ordered Sn0.75Ge0.25SeS [P1, No. 1] was studied in HSE06+D3(BJ), where its calculated bandgap energy equals 2.43 eV.
SrFeRuO6 [P312, No. 149] was studied in MGGAC, where its calculated bandgap energy equals 0.35 eV.
A (10-10) film of LuAgSn (about 8 Å thick, with Cu for the outermost Ag) was studied in HSE06 hybrid DFT, where its calculated bandgap energy equals 0.00 eV.
The (010) surface of CaMg2S3 [Immm, No. 71] (10.8 Å thick layer) was studied in HSE06 hybrid DFT, where its calculated bandgap energy equals 4.15 eV.